First-principles data

Compound & Space group & Case & Theory & Remark & Result \\
\hline
HfNbSeSTe$_{2}$ & - & 2D sheet & DFT-LDA & doubtful & density of states within about 0.2 eV of the Fermi energy 0.654 states/eV per atom \\
WC-type NbN & - & - & DFT-LDA & - & density of states within about 0.2 eV of the Fermi energy 0.124 states/eV per atom \\
Fe$_{4}$CoNi & Pm, no. 6 & [100]–[010] shear strain: +6.75% & vdW-DF-C09 & - & density of states within about 0.2 eV of the Fermi energy 0.952 states/eV per atom; near-E$_{F}$ spin polarization -35.54 %; maximum local spin moment 2.509 μ_B \\
RuWO$_{5}$ & Amm2, no. 38 & - & r²SCAN & - & density of states within about 0.2 eV of the Fermi energy 0.244 states/eV per atom \\
AgInSe$_{2}$ & P4/nmm, no. 129 & +3% (001) biaxial strain & r²SCAN & - & density of states within about 0.2 eV of the Fermi energy 0.298 states/eV per atom \\
ordered Hf$_{0.5}$Ti$_{0.5}$Se$_{2}$ & - & 2D sheet & GGA-PBE & doubtful & density of states within about 0.2 eV of the Fermi energy 0.172 states/eV per atom \\
Hf$_{4}$CrN$_{5}$ & I4/m, no. 87 & -3% (001) biaxial strain & RPBE & - & density of states within about 0.2 eV of the Fermi energy 0.353 states/eV per atom; maximum local spin moment 0.000 μ_B \\
InB$_{3}$N$_{2}$As$_{2}$ & R3m, no. 160 & - & LAK & - & density of states within about 0.2 eV of the Fermi energy 0.068 states/eV per atom \\
FeTaSe$_{4}$ & - & 2D sheet & GGA-PBE & - & density of states within about 0.2 eV of the Fermi energy 0.287 states/eV per atom \\
LuPd3 & Pm-3m & - & PBE+SOC & - & density of states within about 0.2 eV of the Fermi energy 0.570 states/eV per atom; mean Fermi speed 4.068 10⁵ m/s \\
Ge$_{3}$C & P$\bar{4}$m2, no. 115 & - & GFN1-xTB (tight binding) & - & density of states within about 0.2 eV of the Fermi energy 0.015 states/eV per atom \\
ZrTaSiGe & Pmmm, no. 47 & at 12 GPa & GGA-PBEsol & - & density of states within about 0.2 eV of the Fermi energy 0.428 states/eV per atom \\
CaTi$_{2}$Pb$_{2}$ & P4/nmm, no. 129 & at 8 GPa & GGA-PBEsol & - & density of states within about 0.2 eV of the Fermi energy 1.551 states/eV per atom \\
CaCuOS & Cmcm & - & GGA-PBE & - & density of states within about 0.2 eV of the Fermi energy 0.590 states/eV per atom \\
TiF & F$\bar{4}$3m, no. 216 & at 10 GPa & r²SCAN & - & density of states within about 0.2 eV of the Fermi energy 1.203 states/eV per atom; mean Fermi speed 2.312 10⁵ m/s \\
NbReSi$_{4}$ & C2/m, no. 12 & +2.4% biaxial strain parallel to (001), zero out-of-plane strain & GGA-PBE & - & density of states within about 0.2 eV of the Fermi energy 0.219 states/eV per atom; strain energy E$_{s}$ 23.34 meV/atom; mean in-plane stress (negative in compression) 10.74 GPa \\